PbNbO3 (space group I4/m) by r2SCAN meta-GGA → computed band gap 0.00 eV